DFT results

Q: What does LAK + Landauer transport give for W at the (10-12)[1-210] symmetric tilt grain boundary in hcp Ru (substituting for Ru, 1.46 solute atoms per nm²) (remark: the same calculation in r2SCAN missed its lab check on pure metals' clean boundaries; may not be converged)?
A: The increase in resistance-area product over the clean boundary is 0.004 fΩ m², the Sharvin-corrected specific resistance is 0.554 fΩ m², the ⟨R⟩, average electron reflection probability is 49.2 % and the area-normalized Landauer conductance is 0.8884 ×10¹⁵ S/m².

Q: What does r2SCAN + Landauer transport give for Mn at the Σ7 (321)[-111] symmetric tilt grain boundary in fcc Rh (substituting for Rh, 3.7 solute atoms per nm²) (remark: this method missed its lab check on pure metals' clean boundaries; what a magnetic solute adds depends strongly on the functional; may not be converged)?
A: The increase in resistance-area product over the clean boundary is 0.136 fΩ m², the Sharvin-corrected specific resistance is 0.640 fΩ m², the ⟨R⟩, average electron reflection probability is 59.7 % and the area-normalized Landauer conductance is 0.9327 ×10¹⁵ S/m².

Q: What does r2SCAN + Landauer transport give for Ta in the Σ = 5 (310) symmetric tilt boundary of fcc Cu, tilt axis [001] (substituting for Cu, 4.95 solute atoms per nm²) (remark: this method missed its lab check on pure metals' clean boundaries; may not be converged)?
A: The increase in resistance-area product over the clean boundary is 0.58 fΩ m², the Sharvin-corrected specific resistance is 0.733 fΩ m², the ⟨R⟩, average electron reflection probability is 45.6 % and the area-normalized Landauer conductance is 0.6225 ×10¹⁵ S/m².

Q: What does PBEsol + Landauer transport give for the Ti-decorated Σ19 (116)/[11̄0] STGB in BCC Mo (substituting for Mo, 1.63 solute atoms per nm²) (remark: the same calculation in r2SCAN missed its lab check on pure metals' clean boundaries; may not be converged)?
A: The increase in resistance-area product over the clean boundary is -0.013 fΩ m², the Sharvin-corrected specific resistance is 0.807 fΩ m², the ⟨R⟩, average electron reflection probability is 50.6 % and the area-normalized Landauer conductance is 0.6277 ×10¹⁵ S/m².

Q: What does r2SCAN + Landauer transport give for Ru_Al at the Σ5(310)[001] STGB in RuAl (CsCl structure) (3.55 solute atoms per nm²) (remark: this method missed its lab check on pure metals' clean boundaries; may not be converged)?
A: The increase in resistance-area product over the clean boundary is 0.15 fΩ m², the Sharvin-corrected specific resistance is 2.55 fΩ m², the ⟨R⟩, average electron reflection probability is 76.9 % and the area-normalized Landauer conductance is 0.3017 ×10¹⁵ S/m².

Task: estimate the PBEsol+SOC + Landauer transport result for Si solute at the fcc Ir Σ3 (111)[11̄0] STGB (coherent twin) (substituting for Ir, 5.21 solute atoms per nm²) (remark: the same calculation in r2SCAN missed its lab check on pure metals' clean boundaries; may not be converged).
Answer: increase in resistance-area product over the clean boundary 0.396 fΩ m², Sharvin-corrected specific resistance 0.534 fΩ m², ⟨R⟩, average electron reflection probability 49.2 % and area-normalized Landauer conductance 0.9228 ×10¹⁵ S/m²

Q: What does PBEsol + Landauer transport give for Σ3 (112)[11̄0] symmetric tilt grain boundary of CsCl-structured NiAl with substitutional Cl on Ni sites (4.98 solute atoms per nm²) (remark: the same calculation in r2SCAN missed its lab check on pure metals' clean boundaries)?
A: The increase in resistance-area product over the clean boundary is 0.941 fΩ m², the Sharvin-corrected specific resistance is 1.22 fΩ m², the ⟨R⟩, average electron reflection probability is 56.1 % and the area-normalized Landauer conductance is 0.4600 ×10¹⁵ S/m².

Q: What does PBEsol + Landauer transport give for Zn substituting for Ni at the (110) twin boundary in MnP-type NiSi (2.94 solute atoms per nm²) (remark: the same calculation in r2SCAN missed its lab check on pure metals' clean boundaries; the solute changed the boundary's structure; may not be converged)?
A: The increase in resistance-area product over the clean boundary is -0.020 fΩ m², the Sharvin-corrected specific resistance is 1.12 fΩ m², the ⟨R⟩, average electron reflection probability is 40.9 % and the area-normalized Landauer conductance is 0.3640 ×10¹⁵ S/m².